Relaxed structures from a DFT study of interstitial He at the 1/2⟨110⟩ 60° dislocation in Pt (Fm-3m)

They can include metastable forms and reference structures, such as a clean host or a free molecule. Learned potentials proposed many of the starting structures, and made any amorphous part.

The defect in the dipole's cell (HePt630), relaxed in PBEsol with the first 426 atoms held:
631
Lattice="42.2779 0 -0.6929 1.1936 27.1104 0.6847 0 0 8.3149" pbc="T T T"
Pt 19.886 1.14 -0.294
Pt 40.86 10.074 -0.264
Pt 42.398 12.442 -0.335
Pt 14.929 1.365 -0.198
Pt 28.166 5.28 -0.194
Pt 23.306 5.441 -0.23
Pt 25.012 7.633 -0.173
Pt 39.349 7.726 -0.17
Pt 36.134 9.88 -0.16
Pt 41.211 3.319 -0.053
Pt 33.006 5.25 -0.098
Pt 37.839 5.403 -0.083
Pt 29.799 7.508 -0.136
Pt 34.577 7.553 -0.115
Pt 31.403 9.778 -0.118
Pt 26.667 9.852 -0.117
Pt 39.685 1.034 0.012
Pt 23.578 12.271 -0.046
Pt 20.491 14.74 0.061
Pt 6.497 8.136 0.16
Pt 19.104 19.406 0.208
Pt 20.867 21.591 0.25
Pt 3.283 10.302 0.276
Pt 1.832 7.935 0.397
Pt 19.376 26.111 0.375
Pt 3.902 3.552 0.641
Pt 0.425 5.613 0.55
Pt 2.385 1.282 0.67
Pt 5.384 5.79 0.67
Pt 7.409 1.505 0.841
Pt 22.359 1.022 1.047
Pt 17.409 1.259 1.143
Pt 24.053 3.176 1.091
Pt 40.049 12.33 1.115
Pt 41.607 14.702 1.062
Pt 12.444 1.446 1.191
Pt 19.124 3.394 1.151
Pt 9.064 3.68 1.159
Pt 30.59 5.237 1.244
Pt 25.738 5.352 1.16
Pt 20.866 5.542 1.173
Pt 15.929 5.752 1.247
Pt 27.405 7.556 1.227
Pt 22.625 7.728 1.214
Pt 41.734 7.829 1.162
Pt 38.498 9.97 1.181
Pt 14.135 3.605 1.255
Pt 35.419 5.313 1.308
Pt 40.266 5.507 1.277
Pt 10.762 5.854 1.346
Pt 32.19 7.507 1.269
Pt 36.963 7.631 1.253
Pt 17.899 7.949 1.26
Pt 13.284 8.148 1.343
Pt 29.034 9.793 1.27
Pt 33.769 9.811 1.255
Pt 24.306 9.941 1.27
Pt 19.616 10.17 1.302
Pt 42.171 1.156 1.377
Pt 38.747 3.204 1.353
Pt 8.763 8.133 1.436
Pt 14.958 10.408 1.369
Pt 21.236 12.392 1.36
Pt 16.558 12.638 1.411
Pt 22.828 14.614 1.423
Pt 2.049 26.11 1.411
Pt 7.009 26.345 1.436
Pt 10.299 10.499 1.458
Pt 11.866 12.784 1.473
Pt 18.149 14.861 1.467
Pt 13.451 15.044 1.499
Pt 8.742 15.061 1.545
Pt 19.773 17.083 1.526
Pt 15.062 17.283 1.539
Pt 10.327 17.362 1.539
Pt 7.154 19.589 1.536
Pt 3.893 21.74 1.505
Pt 8.726 21.892 1.52
Pt 5.439 24.047 1.453
Pt 5.625 10.413 1.583
Pt 7.17 12.741 1.56
Pt 4.032 14.919 1.631
Pt 5.595 17.263 1.58
Pt 2.381 19.417 1.591
Pt 16.719 19.502 1.596
Pt 11.931 19.631 1.558
Pt 13.566 21.857 1.617
Pt 10.327 24.161 1.561
Pt 4.186 8.041 1.68
Pt 0.937 10.184 1.742
Pt 2.468 12.557 1.679
Pt 0.869 17.07 1.684
Pt 18.426 21.693 1.653
Pt 20.14 23.853 1.695
Pt 15.229 24.049 1.711
Pt 21.849 25.993 1.715
Pt 11.971 26.372 1.709
Pt 16.908 26.219 1.792
Pt 2.878 5.714 1.933
Pt 1.406 3.435 2.005
Pt 4.893 1.414 2.082
Pt 6.46 3.672 2.175
Pt 42.398 12.442 2.437
Pt 19.886 1.14 2.478
Pt 9.943 1.492 2.474
Pt 21.594 3.28 2.498
Pt 23.306 5.441 2.541
Pt 40.859 10.074 2.507
Pt 14.929 1.365 2.573
Pt 16.637 3.508 2.587
Pt 28.166 5.28 2.577
Pt 18.411 5.65 2.59
Pt 8.079 5.824 2.644
Pt 29.799 7.508 2.636
Pt 25.012 7.633 2.599
Pt 39.349 7.726 2.602
Pt 20.252 7.835 2.617
Pt 36.134 9.88 2.612
Pt 41.211 3.319 2.719
Pt 11.615 3.668 2.662
Pt 33.006 5.25 2.674
Pt 37.839 5.403 2.688
Pt 13.394 5.828 2.683
Pt 34.577 7.553 2.657
Pt 15.576 8.061 2.684
Pt 31.403 9.778 2.654
Pt 26.667 9.852 2.654
Pt 21.955 10.049 2.667
Pt 17.285 10.295 2.717
Pt 23.578 12.271 2.726
Pt 39.685 1.034 2.783
Pt 11.017 8.177 2.773
Pt 12.629 10.482 2.798
Pt 18.898 12.518 2.77
Pt 14.214 12.732 2.826
Pt 20.491 14.74 2.833
Pt 2.986 23.939 2.84
Pt 4.534 26.236 2.789
Pt 6.497 8.136 2.932
Pt 7.97 10.47 2.898
Pt 9.519 12.784 2.899
Pt 15.803 14.967 2.87
Pt 11.096 15.078 2.904
Pt 17.423 17.193 2.923
Pt 7.96 17.331 2.938
Pt 12.695 17.344 2.923
Pt 4.767 19.512 2.939
Pt 9.541 19.634 2.925
Pt 1.466 21.637 2.916
Pt 6.312 21.83 2.886
Pt 11.142 21.902 2.95
Pt 7.883 24.131 2.87
Pt 9.486 26.403 2.935
Pt 3.283 10.302 3.048
Pt 4.817 12.664 3.001
Pt 6.387 15.004 2.968
Pt 3.231 17.173 3.01
Pt 19.104 19.406 2.98
Pt 14.325 19.58 2.967
Pt 20.867 21.591 3.021
Pt 15.994 21.783 3.035
Pt 12.779 24.121 3.044
Pt 1.679 14.814 3.077
Pt 17.681 23.958 3.103
Pt 19.376 26.111 3.147
Pt 1.832 7.935 3.169
Pt 14.443 26.308 3.173
Pt 0.425 5.613 3.322
Pt 2.385 1.282 3.441
Pt 3.902 3.552 3.412
Pt 5.385 5.79 3.442
Pt 7.409 1.505 3.613
Pt 22.359 1.022 3.818
Pt 41.607 14.702 3.833
Pt 17.409 1.259 3.915
Pt 24.053 3.176 3.863
Pt 19.124 3.394 3.923
Pt 9.064 3.68 3.931
Pt 25.738 5.352 3.931
Pt 20.866 5.543 3.944
Pt 41.734 7.829 3.933
Pt 40.049 12.33 3.886
Pt 12.444 1.446 3.963
Pt 14.135 3.605 4.027
Pt 30.59 5.237 4.016
Pt 40.266 5.507 4.048
Pt 15.929 5.752 4.018
Pt 32.19 7.507 4.04
Pt 27.405 7.556 3.998
Pt 36.963 7.631 4.025
Pt 22.625 7.728 3.986
Pt 17.9 7.949 4.032
Pt 29.034 9.793 4.042
Pt 33.769 9.811 4.026
Pt 24.306 9.941 4.042
Pt 38.498 9.97 3.953
Pt 42.171 1.156 4.149
Pt 38.747 3.204 4.125
Pt 35.419 5.313 4.079
Pt 10.763 5.854 4.118
Pt 13.284 8.148 4.114
Pt 19.616 10.17 4.074
Pt 14.958 10.408 4.14
Pt 21.236 12.392 4.132
Pt 8.763 8.133 4.208
Pt 10.299 10.499 4.23
Pt 16.558 12.638 4.183
Pt 11.866 12.784 4.245
Pt 22.828 14.614 4.195
Pt 18.149 14.861 4.239
Pt 5.439 24.047 4.225
Pt 2.049 26.11 4.182
Pt 7.009 26.345 4.208
Pt 7.17 12.741 4.331
Pt 13.451 15.044 4.271
Pt 8.742 15.061 4.316
Pt 19.773 17.083 4.298
Pt 15.062 17.283 4.311
Pt 10.327 17.362 4.311
Pt 7.153 19.589 4.308
Pt 11.931 19.631 4.33
Pt 3.893 21.74 4.277
Pt 8.726 21.892 4.292
Pt 10.327 24.161 4.332
Pt 5.625 10.413 4.355
Pt 2.468 12.557 4.45
Pt 4.032 14.919 4.403
Pt 5.595 17.263 4.352
Pt 2.381 19.417 4.362
Pt 16.719 19.502 4.367
Pt 18.426 21.693 4.425
Pt 13.566 21.857 4.389
Pt 4.186 8.041 4.452
Pt 0.937 10.184 4.514
Pt 0.869 17.07 4.456
Pt 20.14 23.853 4.467
Pt 15.229 24.049 4.482
Pt 21.849 25.992 4.487
Pt 11.971 26.372 4.48
Pt 16.908 26.219 4.564
Pt 2.878 5.714 4.705
Pt 1.406 3.435 4.777
Pt 4.894 1.414 4.854
Pt 6.46 3.672 4.947
Pt 19.886 1.14 5.25
Pt 9.943 1.492 5.246
Pt 42.398 12.442 5.208
Pt 14.929 1.365 5.345
Pt 21.594 3.28 5.27
Pt 28.166 5.28 5.349
Pt 23.306 5.441 5.313
Pt 40.859 10.074 5.279
Pt 16.638 3.508 5.359
Pt 11.615 3.668 5.433
Pt 33.006 5.25 5.445
Pt 18.412 5.65 5.362
Pt 8.079 5.824 5.416
Pt 29.799 7.508 5.408
Pt 25.012 7.633 5.37
Pt 34.577 7.553 5.428
Pt 39.349 7.726 5.373
Pt 20.252 7.835 5.389
Pt 31.403 9.778 5.425
Pt 26.667 9.852 5.426
Pt 36.134 9.88 5.384
Pt 21.955 10.049 5.439
Pt 41.211 3.319 5.491
Pt 37.839 5.403 5.46
Pt 13.394 5.828 5.455
Pt 15.576 8.061 5.456
Pt 11.017 8.177 5.545
Pt 17.285 10.295 5.489
Pt 23.578 12.271 5.498
Pt 18.898 12.518 5.542
Pt 39.685 1.034 5.555
Pt 12.629 10.482 5.569
Pt 14.214 12.732 5.597
Pt 20.491 14.74 5.604
Pt 15.803 14.967 5.641
Pt 2.986 23.939 5.612
Pt 7.883 24.131 5.642
Pt 4.534 26.236 5.56
Pt 6.497 8.136 5.703
Pt 7.97 10.47 5.67
Pt 9.519 12.784 5.67
Pt 6.387 15.004 5.739
Pt 11.096 15.078 5.675
Pt 17.423 17.193 5.695
Pt 7.96 17.331 5.71
Pt 12.695 17.344 5.695
Pt 4.767 19.512 5.711
Pt 9.541 19.634 5.697
Pt 14.325 19.58 5.739
Pt 1.465 21.637 5.688
Pt 6.312 21.83 5.658
Pt 11.142 21.902 5.722
Pt 9.486 26.403 5.706
Pt 3.283 10.302 5.819
Pt 4.817 12.664 5.772
Pt 1.679 14.814 5.848
Pt 3.231 17.173 5.782
Pt 19.104 19.406 5.751
Pt 20.867 21.591 5.793
Pt 15.994 21.783 5.807
Pt 12.779 24.121 5.815
Pt 1.832 7.935 5.94
Pt 17.68 23.958 5.875
Pt 19.376 26.111 5.919
Pt 14.443 26.308 5.944
Pt 0.425 5.613 6.093
Pt 2.385 1.282 6.213
Pt 3.902 3.552 6.184
Pt 5.385 5.79 6.213
Pt 7.409 1.505 6.384
Pt 22.359 1.022 6.59
Pt 24.053 3.176 6.634
Pt 41.607 14.702 6.605
Pt 17.409 1.259 6.687
Pt 12.444 1.446 6.735
Pt 19.124 3.394 6.695
Pt 9.064 3.68 6.702
Pt 25.738 5.352 6.703
Pt 20.866 5.543 6.716
Pt 41.734 7.829 6.705
Pt 38.498 9.97 6.725
Pt 40.049 12.33 6.658
Pt 14.135 3.605 6.798
Pt 30.59 5.237 6.788
Pt 40.266 5.507 6.82
Pt 15.929 5.752 6.79
Pt 32.19 7.507 6.812
Pt 27.405 7.556 6.77
Pt 36.963 7.631 6.797
Pt 22.625 7.728 6.758
Pt 17.9 7.949 6.803
Pt 29.034 9.793 6.814
Pt 33.769 9.811 6.798
Pt 24.306 9.941 6.814
Pt 19.616 10.17 6.846
Pt 42.171 1.156 6.921
Pt 38.747 3.204 6.897
Pt 35.419 5.313 6.851
Pt 10.762 5.854 6.889
Pt 13.284 8.148 6.886
Pt 14.958 10.408 6.912
Pt 21.236 12.392 6.904
Pt 8.763 8.133 6.98
Pt 10.299 10.499 7.002
Pt 16.558 12.638 6.954
Pt 11.866 12.784 7.017
Pt 22.828 14.614 6.966
Pt 18.149 14.861 7.011
Pt 13.451 15.044 7.042
Pt 3.893 21.74 7.048
Pt 5.439 24.047 6.996
Pt 2.049 26.11 6.954
Pt 7.009 26.345 6.979
Pt 5.625 10.413 7.126
Pt 7.17 12.741 7.103
Pt 8.742 15.061 7.088
Pt 19.773 17.083 7.07
Pt 5.595 17.263 7.123
Pt 15.062 17.283 7.083
Pt 10.327 17.362 7.083
Pt 2.381 19.417 7.134
Pt 16.719 19.502 7.139
Pt 7.153 19.589 7.08
Pt 11.931 19.631 7.101
Pt 8.726 21.892 7.063
Pt 10.327 24.161 7.104
Pt 4.186 8.041 7.224
Pt 2.468 12.557 7.222
Pt 4.032 14.919 7.174
Pt 0.869 17.07 7.227
Pt 18.426 21.693 7.196
Pt 13.566 21.857 7.16
Pt 20.14 23.853 7.239
Pt 0.937 10.184 7.286
Pt 15.229 24.049 7.254
Pt 21.849 25.992 7.259
Pt 16.908 26.219 7.336
Pt 11.971 26.372 7.252
Pt 1.406 3.435 7.549
Pt 2.878 5.714 7.477
Pt 4.893 1.414 7.625
Pt 6.46 3.672 7.718
Pt 9.943 1.492 8.018
Pt 21.594 3.28 8.042
Pt 16.637 3.508 8.131
Pt 18.411 5.65 8.134
Pt 11.615 3.668 8.205
Pt 8.079 5.824 8.187
Pt 13.393 5.828 8.227
Pt 20.252 7.835 8.16
Pt 15.576 8.061 8.227
Pt 21.955 10.049 8.211
Pt 11.017 8.177 8.317
Pt 17.285 10.295 8.261
Pt 12.629 10.482 8.341
Pt 18.898 12.518 8.314
Pt 4.533 26.236 8.332
Pt 7.97 10.47 8.442
Pt 14.214 12.732 8.369
Pt 9.519 12.784 8.442
Pt 15.803 14.967 8.413
Pt 11.096 15.078 8.447
Pt 6.312 21.83 8.429
Pt 2.986 23.939 8.384
Pt 7.883 24.131 8.414
Pt 4.817 12.664 8.544
Pt 6.387 15.004 8.511
Pt 17.423 17.193 8.467
Pt 7.96 17.331 8.482
Pt 12.695 17.344 8.467
Pt 4.767 19.512 8.483
Pt 9.541 19.634 8.468
Pt 14.325 19.58 8.511
Pt 1.465 21.637 8.46
Pt 11.142 21.902 8.493
Pt 9.485 26.403 8.478
Pt 1.679 14.814 8.62
Pt 3.231 17.173 8.554
Pt 15.994 21.783 8.578
Pt 17.68 23.958 8.647
Pt 12.779 24.121 8.587
Pt 14.443 26.308 8.716
Pt 24.838 0.924 -0.362
Pt 26.514 3.083 -0.264
Pt 39.262 14.587 -0.264
Pt 29.796 0.727 -0.197
Pt 37.699 12.224 -0.214
Pt 31.401 2.977 -0.117
Pt 28.275 12.086 -0.078
Pt 32.989 12.069 -0.124
Pt 29.863 14.337 -0.058
Pt 34.567 14.384 -0.146
Pt 31.433 16.611 -0.051
Pt 34.741 0.835 -0.018
Pt 36.29 3.108 -0.035
Pt 25.17 14.494 0.007
Pt 26.77 16.721 0.046
Pt 22.11 16.955 0.116
Pt 28.416 18.957 0.074
Pt 23.799 19.169 0.156
Pt 25.658 21.382 0.19
Pt 27.596 23.548 0.186
Pt 22.609 23.751 0.272
Pt 29.337 25.675 0.282
Pt 24.33 25.893 0.282
Pt 32.874 23.444 0.507
Pt 34.404 25.698 0.638
Pt 39.378 25.888 0.734
Pt 36.47 21.361 0.788
Pt 37.89 23.634 0.76
Pt 42.808 23.826 0.778
Pt 41.318 21.531 0.856
Pt 39.906 19.203 1.002
He 32.076 21.175 0.992
Pt 27.318 0.813 1.064
Pt 38.447 16.843 1.127
Pt 28.964 2.999 1.193
Pt 35.346 12.134 1.223
Pt 36.916 14.479 1.182
Pt 35.23 18.999 1.189
Pt 32.245 0.736 1.304
Pt 33.837 3.02 1.325
Pt 30.632 12.053 1.289
Pt 25.923 12.165 1.324
Pt 32.213 14.338 1.288
Pt 33.771 16.64 1.272
Pt 37.213 0.934 1.395
Pt 27.512 14.391 1.362
Pt 29.096 16.624 1.389
Pt 30.703 18.915 1.406
Pt 24.442 16.831 1.47
Pt 26.121 19.061 1.508
Pt 21.461 19.287 1.574
Pt 28.046 21.29 1.561
Pt 23.267 21.484 1.605
Pt 30.149 23.423 1.553
Pt 25.081 23.655 1.614
Pt 26.821 25.786 1.632
Pt 31.845 25.567 1.873
Pt 34.082 21.279 2.074
Pt 35.382 23.547 2.073
Pt 36.878 25.784 2.1
Pt 41.851 25.993 2.12
Pt 38.885 21.435 2.244
Pt 40.346 23.72 2.17
Pt 42.277 19.313 2.329
Pt 24.835 0.924 2.407
Pt 40.794 16.956 2.439
Pt 26.513 3.083 2.505
Pt 39.262 14.587 2.507
Pt 37.55 19.101 2.471
Pt 29.78 0.715 2.575
Pt 32.989 12.072 2.647
Pt 37.699 12.223 2.557
Pt 34.566 14.39 2.626
Pt 36.108 16.735 2.588
Pt 31.396 2.971 2.655
Pt 36.285 3.103 2.737
Pt 28.275 12.086 2.694
Pt 29.864 14.339 2.715
Pt 31.437 16.621 2.718
Pt 32.943 18.973 2.684
Pt 34.707 0.811 2.752
Pt 25.17 14.494 2.78
Pt 26.77 16.723 2.818
Pt 22.11 16.955 2.888
Pt 28.434 18.977 2.852
Pt 23.803 19.172 2.93
Pt 30.52 21.227 2.975
Pt 25.674 21.387 2.957
Pt 27.561 23.553 2.964
Pt 22.601 23.75 3.044
Pt 29.31 25.664 3.056
Pt 24.325 25.892 3.052
Pt 32.631 23.257 3.244
Pt 34.298 25.615 3.406
Pt 37.862 23.625 3.532
Pt 42.805 23.825 3.55
Pt 39.36 25.882 3.506
Pt 36.445 21.351 3.596
Pt 41.312 21.531 3.628
Pt 27.306 0.823 3.836
Pt 39.906 19.202 3.772
Pt 38.448 16.841 3.897
Pt 28.962 2.999 3.964
Pt 35.345 12.136 3.994
Pt 36.917 14.479 3.952
Pt 33.77 16.649 4.041
Pt 35.214 19.014 3.97
Pt 32.236 0.721 4.07
Pt 33.834 3.015 4.094
Pt 30.632 12.057 4.06
Pt 25.924 12.166 4.095
Pt 32.215 14.341 4.059
Pt 27.515 14.397 4.134
Pt 37.199 0.926 4.163
Pt 29.099 16.642 4.159
Pt 24.443 16.832 4.241
Pt 30.708 18.923 4.184
Pt 26.131 19.067 4.276
Pt 21.464 19.291 4.345
Pt 28.135 21.304 4.332
Pt 23.278 21.486 4.378
Pt 30.072 23.432 4.387
Pt 25.067 23.654 4.387
Pt 26.809 25.79 4.404
Pt 31.819 25.554 4.635
Pt 33.855 21.312 4.783
Pt 35.336 23.514 4.835
Pt 40.338 23.72 4.938
Pt 36.848 25.766 4.863
Pt 41.847 25.992 4.89
Pt 38.88 21.433 5.012
Pt 42.277 19.313 5.1
Pt 24.835 0.924 5.181
Pt 40.794 16.956 5.211
Pt 37.551 19.095 5.237
Pt 29.783 0.723 5.345
Pt 26.512 3.085 5.278
Pt 37.699 12.222 5.329
Pt 39.262 14.586 5.279
Pt 31.398 2.973 5.424
Pt 32.989 12.07 5.418
Pt 34.568 14.386 5.394
Pt 36.108 16.734 5.355
Pt 34.724 0.823 5.521
Pt 36.29 3.108 5.506
Pt 28.275 12.088 5.465
Pt 29.863 14.342 5.486
Pt 31.433 16.614 5.495
Pt 32.944 18.952 5.47
Pt 25.169 14.491 5.551
Pt 26.767 16.716 5.588
Pt 28.43 18.975 5.615
Pt 22.109 16.955 5.659
Pt 23.801 19.171 5.697
Pt 31.135 21.279 5.664
Pt 25.696 21.392 5.716
Pt 27.574 23.569 5.738
Pt 22.604 23.752 5.817
Pt 29.316 25.682 5.827
Pt 24.329 25.892 5.827
Pt 32.778 23.397 6.073
Pt 34.353 25.654 6.176
Pt 36.453 21.352 6.336
Pt 37.872 23.626 6.301
Pt 42.805 23.825 6.32
Pt 39.366 25.884 6.274
Pt 41.312 21.531 6.397
Pt 39.907 19.201 6.544
Pt 27.313 0.824 6.609
Pt 28.964 3.002 6.736
Pt 36.916 14.478 6.724
Pt 38.447 16.84 6.669
Pt 35.229 19.003 6.736
Pt 32.256 0.745 6.841
Pt 30.631 12.054 6.832
Pt 35.346 12.134 6.766
Pt 32.214 14.332 6.831
Pt 33.775 16.628 6.805
Pt 37.218 0.937 6.933
Pt 33.84 3.022 6.865
Pt 25.923 12.164 6.867
Pt 27.514 14.395 6.906
Pt 29.097 16.639 6.93
Pt 30.706 18.928 6.928
Pt 24.441 16.831 7.012
Pt 26.116 19.059 7.043
Pt 28.031 21.28 7.033
Pt 21.461 19.289 7.116
Pt 23.278 21.485 7.141
Pt 30.166 23.462 7.118
Pt 25.086 23.653 7.16
Pt 26.822 25.791 7.183
Pt 31.867 25.597 7.413
Pt 33.972 21.29 7.543
Pt 35.391 23.532 7.61
Pt 36.892 25.785 7.634
Pt 40.35 23.721 7.71
Pt 41.854 25.994 7.662
Pt 38.891 21.433 7.786
Pt 42.277 19.312 7.872
Pt 40.793 16.956 7.983
Pt 37.555 19.095 8.008
Pt 36.107 16.731 8.13
Pt 32.96 18.919 8.22
Pt 30.271 21.161 8.329
